Computed values

DFT (r2SCAN) run on AgMgPt₂O₆ (Cmmm, No. 65) finished: energy above hull (E_hull) = 40 meV/atom, crystal binding energy relative to isolated atoms = 4.29 eV atom⁻¹, ρ = 8.92 g/cm^3, SOC-corrected formation energy = -1.008 eV atom⁻¹
DFT (r2SCAN) run on Nb₃Au (Cmmm, No. 65) finished: unscreened Drude plasma energy = 5.67 eV, minimum unscreened plasma energy over polarizations = 4.63 eV, lowest plasmon energy ħω_pl = 11.87 eV, plasmonic quality factor −ε1/ε2 at 633 nm = 0.40, solar absorptivity of the opaque material = 33 %, visible transmittance T_vis at a film thickness of 10 nm = 19 %